* orthorhombic NbCoGe (Pnma, No. 62), (001) slab, 3.5 Å film: HSE06 electronic DOS in a window of about ±0.2 eV centered on the Fermi energy 0.616 states/eV per atom
* monoclinic Ti₂NbPd₈ (C2/m, No. 12), (001) slab, 6.0 Å film: r²SCAN electronic DOS in a window of about ±0.2 eV centered on the Fermi energy 0.629 states/eV per atom
* rhombohedral Zr₂C (R-3m, No. 166), (11-20) slab, 8.3 Å film: r²SCAN electronic DOS in a window of about ±0.2 eV centered on the Fermi energy 0.769 states/eV per atom
* HfNbAg, (100) thin film, about 8 Å thick, with Cu for the outermost Ag: r²SCAN electronic DOS in a window of about ±0.2 eV centered on the Fermi energy 0.785 states/eV per atom
* trigonal Pd₂Ag₇ (P-31m, No. 162), (10-10) slab, 17.0 Å film: r²SCAN electronic DOS in a window of about ±0.2 eV centered on the Fermi energy 0.287 states/eV per atom
* trigonal UV₂O₆ (P-31m, No. 162): PBEsol+SOC (remark: doubtful) electronic DOS in a window of about ±0.2 eV centered on the Fermi energy 0.773 states/eV per atom
* Ru3GeSi2 (P4/mmm), (110) surface, 4.2 Å film: LDA electronic DOS in a window of about ±0.2 eV centered on the Fermi energy 0.851 states/eV per atom
* trigonal TaMo₅ (P-3m1, No. 164), (10-10) slab, 7.7 Å film: HSE06 electronic DOS in a window of about ±0.2 eV centered on the Fermi energy 0.621 states/eV per atom
* orthorhombic IrRh₃ (Pmmm, No. 47): r²SCAN electronic DOS in a window of about ±0.2 eV centered on the Fermi energy 1.184 states/eV per atom, mean carrier speed at the Fermi energy 4.555 10⁵ m/s
* B11 TiAg (P4/nmm), (101) surface, 5.4 Å film: PBEsol (remark: doubtful) electronic DOS in a window of about ±0.2 eV centered on the Fermi energy 1.092 states/eV per atom
* Sc3BC3, (110) film, about 12 Å thick (on the ordered crystal's own axes), with Hf for the outermost Sc: PBEsol electronic DOS in a window of about ±0.2 eV centered on the Fermi energy 0.282 states/eV per atom
* BaMg3 (Fm-3m): PBEsol electronic DOS in a window of about ±0.2 eV centered on the Fermi energy 0.769 states/eV per atom